Simulation summary

Cs5AuO2Te [P4/mmm]; PBEsol (remark: doubtful); hole mass (harmonic mean over directions): 1.665 m_e